With r2SCAN+U, we obtain for huntite-type samarium ferroborate an elastic constant (C11) of 333 GPa, an elastic constant (C12) of 191 GPa, an elastic constant (C13) of 111 GPa, an elastic constant (C33) of 212 GPa, an elastic constant (C44) of 50.3 GPa and an elastic constant (C14) of 28.9 GPa.

Calculations on Ca3PtCu [Pmmn] with DFT (r2SCAN) yield an elastic constant (C11) of 72.3 GPa, an elastic constant (C12) of 37.2 GPa, an elastic constant (C13) of 34.9 GPa, an elastic constant (C22) of 51.1 GPa, an elastic constant (C23) of 10.0 GPa and an elastic constant (C33) of 70.1 GPa.

Calculations on Nb3VMo4 [Pmmm] with DFT (r2SCAN) yield an elastic constant (C11) of 383 GPa, an elastic constant (C12) of 150 GPa, an elastic constant (C13) of 147 GPa, an elastic constant (C22) of 320 GPa, an elastic constant (C23) of 210 GPa and an elastic constant (C33) of 327 GPa.

Calculations on barium titanium selenide [C222_1] with r2SCAN+rVV10 (remark: elastically unstable) yield an elastic constant (C11) of 80.3 GPa, an elastic constant (C12) of 32.3 GPa, an elastic constant (C13) of 20.1 GPa, an elastic constant (C22) of 84.6 GPa, an elastic constant (C23) of 19.7 GPa and an elastic constant (C33) of 106 GPa.

With r2SCAN+U, we obtain for Fe2V2O7 [C2/m] an elastic constant (C11) of 164 GPa, an elastic constant (C12) of 95.6 GPa, an elastic constant (C13) of 105 GPa, an elastic constant (C22) of 132 GPa, an elastic constant (C23) of 102 GPa and an elastic constant (C33) of 174 GPa.

With r2SCAN+U, we obtain for Mn2CrO4 [C2/c] an elastic constant (C11) of 215 GPa, an elastic constant (C12) of 155 GPa, an elastic constant (C13) of 133 GPa, an elastic constant (C22) of 230 GPa, an elastic constant (C23) of 147 GPa and an elastic constant (C33) of 229 GPa.

With DFT (r2SCAN), we obtain for TiNb3Fe8 [R3m] an elastic constant (C11) of 296 GPa, an elastic constant (C12) of 97.5 GPa, an elastic constant (C13) of 96.7 GPa, an elastic constant (C33) of 307 GPa, an elastic constant (C44) of 86.0 GPa and an elastic constant (C14) of -11.0 GPa.

Calculations on ordered CdTe0.25Se0.75 [Pmm2] with r2SCAN+rVV10 yield an elastic constant (C11) of 75.0 GPa, an elastic constant (C12) of 32.2 GPa, an elastic constant (C13) of 45.3 GPa, an elastic constant (C22) of 74.8 GPa, an elastic constant (C23) of 45.3 GPa and an elastic constant (C33) of 60.6 GPa.

With DFT (r2SCAN), we obtain for KNaSi2O5 [P2_1/c] an elastic constant (C11) of 97.6 GPa, an elastic constant (C12) of 24.7 GPa, an elastic constant (C13) of 21.5 GPa, an elastic constant (C22) of 98.8 GPa, an elastic constant (C23) of 36.6 GPa and an elastic constant (C33) of 58.5 GPa.

Calculations on Sc3Zr5 [Pmm2] with DFT (r2SCAN) yield an elastic constant (C44) of 37.0 GPa, an elastic constant (C55) of 43.5 GPa and an elastic constant (C66) of 36.4 GPa.

Calculations on AgCrHfS4 [Cm] with DFT (r2SCAN) yield an elastic constant (C44) of 40.8 GPa, an elastic constant (C55) of 30.2 GPa, an elastic constant (C66) of 10.1 GPa, an elastic constant (C15) of 5.6 GPa, an elastic constant (C25) of 2.8 GPa and an elastic constant (C35) of -17.9 GPa.

Calculations on Mg2Co3O8 [P-1] with r2SCAN+U yield an elastic constant (C44) of 32.0 GPa, an elastic constant (C55) of 38.4 GPa, an elastic constant (C66) of 101 GPa, an elastic constant (C14) of 2.6 GPa, an elastic constant (C15) of 8.7 GPa and an elastic constant (C16) of -5.9 GPa.

Calculations on TaNb14Mo [P4/mmm] with DFT (r2SCAN) yield an elastic constant (C11) of 260 GPa, an elastic constant (C12) of 141 GPa, an elastic constant (C13) of 142 GPa, an elastic constant (C33) of 259 GPa, an elastic constant (C44) of 9.9 GPa and an elastic constant (C66) of 7.8 GPa.

Calculations on IrPt8 [I4/mmm] with DFT (r2SCAN) yield an elastic constant (C11) of 377 GPa, an elastic constant (C12) of 209 GPa, an elastic constant (C13) of 230 GPa, an elastic constant (C33) of 340 GPa, an elastic constant (C44) of 82.7 GPa and an elastic constant (C66) of 59.1 GPa.

With DFT (r2SCAN), we obtain for Hf3Cu4Sn2 [P-62m] an elastic constant (C11) of 203 GPa, an elastic constant (C12) of 95.7 GPa, an elastic constant (C13) of 99.2 GPa, an elastic constant (C33) of 209 GPa and an elastic constant (C44) of 85.4 GPa.

Calculations on C18H32O22Y2 [P-1] with r2SCAN+rVV10 yield an elastic constant (C44) of 18.7 GPa, an elastic constant (C55) of 11.9 GPa, an elastic constant (C66) of 15.0 GPa, an elastic constant (C14) of 0.7 GPa, an elastic constant (C15) of -5.8 GPa and an elastic constant (C16) of -3.2 GPa.